Calculated properties

(110) Pt₂TaMg surface in P4/mmm, #123, 6.1-Å-thick slab by HSE06 (remark: doubtful) => density of states within about 0.2 eV of the Fermi level 0.447 states/eV per atom
LaCoO3 in Pnma, (001) surface, 5.4 Å film by PBEsol => density of states within about 0.2 eV of the Fermi level 0.484 states/eV per atom
(100) ZnIrY surface in Cmcm, #63, 8.3-Å-thick slab by r²SCAN+SOC => density of states within about 0.2 eV of the Fermi level 0.438 states/eV per atom
Sc₃BC₃ in P4/mmm, #123 by vdW-DF2 => density of states within about 0.2 eV of the Fermi level 0.294 states/eV per atom